Computed values

Calculations on Ta4CN in P-3m1 with r2SCAN+rVV10 yield a magnetic moment of 0.0 μB/atom. Calculations on niobium-germanium(111) on a hexagonal boron nitride (0001) substrate with r2SCAN+rVV10 yield a shortest distance across of 2.46 Å and an interface dipole of 0.645 eV. With r2SCAN+rVV10, we obtain for Pm-3m YZn(100) on Pm-3m SrTiO3(100) a shortest distance across of 2.34 Å and an interface dipole of -0.674 eV. Calculations on Fm-3m CeO2(111) on Pc Ag2ZnSiS4(010) with r2SCAN+rVV10 with HSE06 band edges yield a valence offset (film less substrate) of -1.63 eV and a conduction offset (film less substrate) of -1.13 eV. Calculations on P63mc AlN(10-10) on I4/mmm Ca2ZnN2(110) with r2SCAN+rVV10 yield a work of separation of 1.38 J/m², a shortest distance across of 2.10 Å and an interface dipole of 2.06 eV. Calculations on Fm-3m PbSe(100) on Fm-3m PbS(100) with r2SCAN+rVV10 with HSE06 band edges yield a valence offset (film less substrate) of 0.00569 eV and a conduction offset (film less substrate) of -0.127 eV. With r2SCAN+rVV10, we obtain for wurtzite CdS in P63mc a density of 4.79 g/cm³, an energy above competing phases of -395 meV/atom and a cohesive energy of 2.99 eV/atom. In the lab, it shows a density of 4.82 g/cm³ (greenockite, hexagonal) and a cohesive energy of 2.84 eV per atom (heats of formation). With r2SCAN+rVV10 with HSE06 band edges, we obtain for an iridium(111)/hafnium oxide (210) (polar orthorhombic hafnia structure) stack an electron barrier of 3.45 eV.